DFT results

| Formula | Space group | Functional | Formation enthalpy [eV per atom] |
|---|---|---|---|
| B2GaN2P | P3m1, no. 156 | vdW-DF3-opt2 | -0.22 |